ωB97M-V//r²SCAN+rVV10 gives (1-ethyl-1,4-cyclohexadiene)(ethylbenzene)ruthenium adsorbed on a full inhibitor layer of bis(dimethylamino)dimethylsilane (bound by SiMe2(NMe2)2 + H* → SiC4H12N* + C2H7N; 0.7 per nm²) on amorphous SiO₂ with a methylated surface, used as a model of SiOCH, having 2.8 Si-CH₃ and 1.4 OH per square nanometer (1.45 nm² supercell) (remark: not checked against measurements; one patch of a glass that a learned potential made; the slab may have a lower form) a molecular adsorption energy (negative if bound) of -0.83 eV.